compound, space group, case, functional, remark, result
MoO9Te2, P4/mmm, -, r²SCAN, -, DOS within ~0.4 eV of EF 0.137 states/eV per atom
intermetallic Pt2NiCu9, P4/mmm, "[001], [100] shear strain component = +1.2%", GGA-PBEsol, doubtful, DOS within ~0.4 eV of EF 0.485 states/eV per atom; shear stress 1.089 GPa
Hf3Ti5Si8, Pmm2, at 20 GPa, WC, -, DOS within ~0.4 eV of EF 0.474 states/eV per atom
FeZnTe2 (iron zinc telluride), P-4m2, -, GGA-PBE, doubtful, DOS within ~0.4 eV of EF 0.738 states/eV per atom
intermetallic AgCu2Al, P3m1, at the lattice parameters of AgCu2Sn, GGA-PBEsol, doubtful, DOS within ~0.4 eV of EF 0.280 states/eV per atom
ordered Ta0.5Nb0.5C, P-6, -, GGA-PBE, -, DOS within ~0.4 eV of EF 0.521 states/eV per atom
intermetallic Mn2Fe3Ni7, Fmmm, -1% (001) biaxial strain, LDA, -, DOS within ~0.4 eV of EF 1.250 states/eV per atom; spin polarisation of the electronic states near the Fermi level 0.14 %; largest atomic spin magnetic moment 2.512 μB
Co2NiAg2CuAl6, Pmm2, -, r²SCAN, -, DOS within ~0.4 eV of EF 0.256 states/eV per atom; spin polarisation of the electronic states near the Fermi level -7.71 %; largest atomic spin magnetic moment 0.981 μB
HfZr2TaSe8 (hafnium zirconium tantalum selenide), C2/m, -, r2SCAN+D3(BJ), doubtful, DOS within ~0.4 eV of EF 0.249 states/eV per atom
ordered Hf0.25Zr0.75Se2, R-3m, "[0001], [1-100] shear strain component = +3.6%", GGA-PBEsol, -, DOS within ~0.4 eV of EF 0.370 states/eV per atom; E_strain 1.658 meV per atom; shear stress 0.741 GPa
LaCrGe3 (lanthanum chromium germanide), P63/mmc, NSP calculation, LDA (VWN), -, DOS within ~0.4 eV of EF 0.662 states/eV per atom
TiNb2N3, C2/m, "-3.6% biaxial strain in the (001) plane, other dimensions held", r2SCAN+D3(BJ), -, DOS within ~0.4 eV of EF 0.381 states/eV per atom
HfZr2NbO8, R-3m, at 5 GPa, GGA-PBE, doubtful, DOS within ~0.4 eV of EF 0.315 states/eV per atom
N8Pb3Si3, C2, -, GGA-PBEsol, doubtful, DOS within ~0.4 eV of EF 0.047 states/eV per atom
SSnTe, P3m1, pressure: 4 GPa, PBE+D3(BJ), -, DOS within ~0.4 eV of EF 0.401 states/eV per atom
ordered W0.25Mo0.75N, Fmm2, -, SCAN, -, DOS within ~0.4 eV of EF 0.421 states/eV per atom